[r²SCAN+rVV10 shifted to the HSE06 gap] ZnInBrCl2 in P21/m: n∞ = 2.06, high-frequency dielectric constant = 4.26, refractive index at a wavelength of 589 nm = 2.15, long-wavelength birefringence = 0.077, birefringence Δn at 589 nm = 0.115, Abbe number Vd = 15
[r²SCAN+U] PbMn2O6 in P-31m: conduction-band effective mass = 0.84 m_e